DFT results

KTl2ScCl6 (R-3, no. 148) was studied in r2SCAN+rVV10, where its average electron effective mass equals 4.30 m_e.
Within DFT (r2SCAN), Fe3Ir (Pmmn, no. 59) is found to have a magnetization M of 0.00 Bohr magnetons per atom.
SrCaNI (R3m, no. 160) was studied in r2SCAN+rVV10, where its electron effective mass in the ab plane equals 0.51 m_e and its me* along c equals 0.61 m_e.
Mg2RuZn (Imm2, no. 44) was studied in DFT (r2SCAN) (remark: metallic, and in good metals electrons carry most of the heat), where its electronic thermal conductivity κe at 300 K estimated using the Wiedemann-Franz law equals 37 W m⁻¹ K⁻¹, its K/μ equals 2.00, its longitudinal sound velocity vL equals 5.10 km s⁻¹, its transverse wave speed cT equals 2.80 km s⁻¹, its average acoustic velocity equals 3.12 km s⁻¹, its characteristic Debye temperature Θ equals 371 K and its amorphous limit of the lattice thermal conductivity equals 0.95 W m⁻¹ K⁻¹.